Task: estimate the WC result for monoclinic LaLu₅N₆ [C2/m] (remark: doubtful: it includes the strain energy of another functional's geometry).
Answer: formation energy -2.06 eV per atom

Q: What does PBEsol give for the (100) facet of tetragonal TiMn₂Ga₅ [I4/mmm] (9.5-Å-thick slab)?
A: The surface energy is 1.63 J/m².

Q: What does PBEsol give for a palladium substitutional on rhodium (next to 1 Co and 6 La) in rhombohedral La₆Rh₂CoPt [R3] (substituted fraction x = 1/8)?
A: The density of states within about 0.4 eV of the Fermi level is 0.752 states/eV per atom.

Task: estimate the r2SCAN result for a neutral iridium-site vacancy in cubic TiIrAl₃ [Pm-3m] (30-atom supercell).
Answer: density of states within about 0.4 eV of the Fermi level 0.618 states/eV per atom, spin polarisation near the Fermi level 30.73 %, net spin moment of the cell 5.514 μB and largest spin moment on one atom 1.004 μB

Task: estimate the r2SCAN+rVV10 result for a phosphorus substitutional on sulfur in tetragonal ZrS [P4/nmm] (substituted fraction x = 1/16).
Answer: substitution energy 0.58 eV

Task: estimate the HSE12s result for rhombohedral WTi₂Si₂C₅ [R3m].
Answer: density of states within about 0.4 eV of the Fermi level 0.227 states/eV per atom

Q: What does PBEsol give for the (001) facet of orthorhombic VNi₃ [Pmmn] (8.7-Å-thick slab)?
A: The density of states within about 0.2 eV of the Fermi level is 0.959 states/eV per atom.

Task: estimate the PBEsol result for a neutral native cesium interstitial in double perovskite Cs₂NaFeCl₆ [Fm-3m] (30-atom supercell).
Answer: net spin moment of the cell 14 μB and largest spin moment on one atom 3.811 μB

Task: estimate the PET-OMat-S (machine-learned potential) result for the (010) facet of orthorhombic Hf₅ZrRu₆ [Cmmm] (20.5-Å-thick slab).
Answer: surface energy 2.17 J/m²

Task: estimate the r2SCAN result for a neutral tantalum-site vacancy in orthorhombic TaNb₅As₃P₃ [Imm2] (48-atom supercell).
Answer: density of states within about 0.4 eV of the Fermi level 0.362 states/eV per atom

Q: What does BEEF-vdW give for the (0001) facet of trigonal Mg₂In₇ [P-31m] (21.9-Å-thick slab) (remark: doubtful: the k-mesh, or the interpolation on it, may be too coarse)?
A: The work function is 4.14 eV.

Task: estimate the HSEsol+SOC result for a freestanding sheet of monoclinic Bi₂Sb₄STe₈ [Cm] (number of layers: 2).
Answer: theoretical band gap 0.24 eV

Task: estimate the PBEsol result for a tellurium substitutional on phosphorus in tetragonal CaRuFeP₂ [I-4m2] (substituted fraction x = 1/10).
Answer: density of states within about 0.4 eV of the Fermi level 0.444 states/eV per atom

Q: What does r2SCAN give for Mo substituting for W (site 1 of 2) in Mg3WO6 [R-3] (1 in 4)?
A: The theoretical widest gap near the Fermi level is 3.055 eV and the theoretical gap between filled and empty levels is 3.055 eV.

Task: estimate the HISS result for the (100) facet of tetragonal CaNiGe [P4/nmm] (10.3-Å-thick slab).
Answer: density of states within about 0.2 eV of the Fermi level 0.500 states/eV per atom

Q: What does HSE12s+SOC give for a (10-10)-cut slab of Ca₂YGa₆ (approximately 13 Å in thickness, {11-20}-oriented in the parent hexagonal frame, strontium in place of the outermost calcium)?
A: The theoretical band gap is 0.00 eV.

Q: What does PBEsol give for tetragonal HfTi₂VN₄ [P4mm]?
A: The density of states within about 0.4 eV of the Fermi level is 0.535 states/eV per atom.

Task: estimate the PET-OMat-S (machine-learned potential) result for tetragonal Mg₂GeSe₄ [I-42m].
Answer: shear modulus (Hill average) 11.45 GPa, Young's modulus (Hill average) 29.99 GPa, elastic constant C11 40.34 GPa, elastic constant C12 15.89 GPa, elastic constant C13 23.35 GPa and elastic constant C33 30.83 GPa

Task: estimate the OFR2 result for Ga substituting for Al (site 2 of 7) in InAl7As8 [R3m] (1 in 21) (remark: doubtful: it includes the strain energy of another functional's geometry).
Answer: substitution energy 0.34 eV

Task: estimate the CHGNet 0.3.0 (machine-learned potential) result for the (11-20) facet of hexagonal Ba₃Ca [P-6m2] (4.2-Å-thick slab) (remark: doubtful: a label or description may not fit the structure that was computed).
Answer: surface energy 0.30 J/m²

Task: estimate the r2SCAN result for the (100) facet of tetragonal Ti₂Pd₂In [P4/mbm] (14.7-Å-thick slab).
Answer: work function 3.89 eV

Task: estimate the SevenNet-0 (machine-learned potential) result for cubic InGa₃Sb₄ [Pm-3m].
Answer: formation energy 0.02 eV per atom

Task: estimate the r2SCAN result for a gold substitutional on platinum (site 2 of 3) in orthorhombic TaRh₆Pt₅ [Cmmm] (substituted fraction x = 1/15).
Answer: density of states within about 0.4 eV of the Fermi level 1.085 states/eV per atom

Q: What does r2SCAN give for cubic TiTaNbRh [F-43m]?
A: The density of states within about 0.4 eV of the Fermi level is 0.872 states/eV per atom.